Calculated properties

compound; symmetry; functional; density of states within about 0.2 eV of the Fermi level [states/eV per atom]; spin polarisation near the Fermi level [%]; largest spin moment on one atom [μB]
Rb2AuNiF6; Fm-3m, no. 225; AM05; 0.133; 90.27; 1.052